Calculated properties

Task: estimate the PBEsol+U+V (U and V by linear response) result for Ca7Mn8Si17O48 (P1) (element: Mn).
Answer: band gap by PBEsol+U+V 2.90 eV